DFT results

| Formula | System | Theory | Remark | Result |
|---|---|---|---|---|
| non-crystalline SiOₓ of composition x = 1.5 (Si$_{44}$O$_{66}$ cell) | reaction Si-Si + H2 → Si-H + H-Si of one molecule with one Si-Si bond, at one 2.41 Å bond picked as typical, with the attacked Si bonded to 4 Si, and the leaving Si to 2 O and 2 Si at angles of 102°, 110° and 118° to the bond, at the transition state | r2SCAN+rVV10 | the glass is a bond-switching model; other bonds change too | attacked-Si Bader charge 0.40 e; atoms-in-molecules (AIM) net charge of the leaving silicon 2.24 e; partial charge (Bader) on the attacking H of the molecule -0.48 e; QTAIM charge of the transferred H atom -0.46 e |
| hydrogenated amorphous silicon carbide (SiC:H) with 42% H (modelled as Si40C44H60) | reaction Si-C + H2S → Si-SH + H-C of one molecule with one Si-C bond, at one 1.89 Å bond picked for a low product, with the attacked Si bonded to 4 C, and the leaving C to 1 H and 3 Si at angles of 84°, 113° and 116° to the bond, in the product | r2SCAN+rVV10 | the glass is a bond-switching model | attacked-Si Bader charge 2.71 e; atoms-in-molecules (AIM) net charge of the leaving carbon -1.39 e; AIM charge on the sulfur atom from the reactant molecule -0.63 e; QTAIM charge of the transferred H atom 0.01 e |
| silicon-rich amorphous SiN:H containing 13 at.% hydrogen (modeled as Si$_{52}$N$_{56}$H$_{16}$) | reaction Si-H + H2 → Si-H + H2 of one molecule with one Si-H bond, at one 1.49 Å bond picked for a low transition state, with the attacked Si bonded to 1 H, 2 N and 1 Si, and the leaving H to 1 Si, in the product | r2SCAN+rVV10 | the glass is a bond-switching model | attacked-Si Bader charge 2.27 e; partial charge (Bader) on the attacking H of the molecule -0.65 e |
| bond-switch-generated a-SiO$_2$ of normal density | reaction Si-O + HBr → Si-Br + H-O of one molecule with one Si-O bond, pristine site before the molecule arrives: 1.63 Å Si–O bond selected for low product energy, Si coordinated by 4 O, leaving O by 2 Si, angle to the bond 133° | r2SCAN+rVV10 | the glass is a bond-switching model | attacked-Si Bader charge 3.26 e; atoms-in-molecules (AIM) net charge of the leaving oxygen -1.63 e |
| a-Si:H supercell of composition H$_{12}$Si$_{108}$ (hydrogen atomic fraction 10%) | reaction Si-Si + H2S → Si-SH + H-Si of one molecule with one Si-Si bond, at one 2.41 Å bond picked as typical, with the attacked Si bonded to 4 Si, and the leaving Si to 4 Si at angles of 90°, 107° and 118° to the bond, before the molecule comes | r2SCAN+rVV10 | a learned potential made the glass | attacked-Si Bader charge 0.05 e; atoms-in-molecules (AIM) net charge of the leaving silicon -0.01 e |
| borophosphosilicate glass (Si$_{28}$B$_6$P$_4$O$_{75}$, B:P:Si = 3:2:14) | reaction Si-O + HBr → Si-Br + H-O of one molecule with one Si-O bond, transition state for attack on a representative 1.63 Å Si–O bond, attacked Si coordinated by 4 O, leaving O by 2 Si at 141° to that bond | r2SCAN+rVV10 | the glass is a bond-switching model | attacked-Si Bader charge 3.18 e; atoms-in-molecules (AIM) net charge of the leaving oxygen -1.54 e; AIM charge on the bromine atom from the reactant molecule -0.60 e; QTAIM charge of the transferred H atom 0.58 e |
| a-Y$_2$Si$_2$O$_7$ | reaction Si-O + HF → Si-F + H-O of one molecule with one Si-O bond, at one 1.65 Å bond picked for a low product, with the attacked Si bonded to 4 O, and the leaving O to 1 Si and 2 Y at angles of 92° and 122° to the bond, before the molecule comes | r2SCAN+rVV10 | a learned potential made the glass | attacked-Si Bader charge 3.20 e; atoms-in-molecules (AIM) net charge of the leaving oxygen -1.57 e |